DFT results

formula; system; method; remark; result
unsupported 6-cation-layer (010) slab cleaved from ferroelectric o-HfO2 (Pca21); polar axis c, bare; r2SCAN+rVV10; not checked against measurements; "specific surface energy (mean of both faces) 2.33 J/m²; ΔE vs. bulk monoclinic (P21/c) 682.7 meV per cation; energy of the parent bulk crystal relative to the bulk monoclinic (P21/c) phase 44.8 meV per cation; unsigned vacuum potential jump ΔV_vac between opposite faces 0.00 eV"
a free-standing (110) film of 6 cation layers cut from tetragonal (P42/nmc) ZrO2; indexed on a 3.6 × 3.6 × 5.2 Å cell, at +3% biaxial strain, bare, held to its symmetry; r2SCAN on r2SCAN+rVV10 geometries; "not checked against measurements; keeps its phase only while its symmetry is held"; "specific surface energy (mean of both faces, relative to the equally strained crystal) 2.07 J/m²; formation energy from unstrained monoclinic (P21/c) bulk 739.5 meV per cation; unsigned vacuum potential jump ΔV_vac between opposite faces 0.01 eV"